Calculated properties

| Formula | Symmetry | System | Method | Result |
|---|---|---|---|---|
| Ba2SrMgTa2O9 | P63/mmc | (10-14) surface | r2SCAN meta-GGA | ionization energy 5.14 eV |
| MgNi₂O₃ | #225 | - | r2SCAN meta-GGA | formation energy -1.78 eV per atom |
| Sc2Hf3N6 | R-3m | - | r2SCAN+rVV10 | theoretical density 9.38 g/cm^3; E_compound − E_competing phases 209 meV atom⁻¹; cohesive energy per atom 7.06 eV per atom; density of states at the Fermi level 0.19 per eV per atom |
| MgTiN₂ | #166 | - | r2SCAN meta-GGA | high-frequency dielectric constant ε∞ (r2SCAN) 9.98 |
| OsC₃O₃F₂ | #144 | - | r2SCAN meta-GGA | formation energy -1.22 eV per atom |
| ZnGa₂TiN₄ | #31 | - | HSE06 hybrid DFT | formation energy -0.74 eV per atom |
| Pt₃InSn₅ | #44 | - | BEEF-vdW | V/N 23.8 Å³ per atom |
| Pt₁₀Au₅B₂ | #157 | - | r2SCAN meta-GGA | V/N 15.1 Å³ per atom |